| crystal | space group | theory | result |
|---|---|---|---|
| La2YO3 | P-3m1 | r2SCAN meta-GGA | r2SCAN resistivity of a square wire of width 8 nm at room temperature, including any spin-orbit correction 62.7 μΩ-cm; Drude relaxation time at room temperature (r2SCAN, with any spin-orbit correction) 4.5 fs; phonon-limited resistivity at 77 K from the Ziman formula (r2SCAN, including any spin-orbit correction) 7.52 μΩ-cm; Drude plasma energy at the r2SCAN level, with any correction for the spin-orbit interaction 4.69 eV; d ln ρe-ph/dT at room temperature (r2SCAN, SOC-corrected where applicable) 0.374 % per K; maximum-to-minimum directional resistivity ratio 1.03 |
| antiperovskite Co3InN | - | r2SCAN meta-GGA | average volume per atom 11 Å3/atom |